DFT results

- Te2 W1, ultrathin sheet: HSE06 ionization potential 4.92 eV
- Br2 Nb1 S1 Se1 (P-1, no. 2), ultrathin sheet, 2L: PBE+D3(BJ) ionization potential 5.16 eV
- HfZrS4 (C2/m), sheet, 2 layers: HSE06@PBE ionization potential 6.94 eV
- Ga1 In5 Se6, ultrathin sheet: MS2 (remark: doubtful) ionization potential 6.10 eV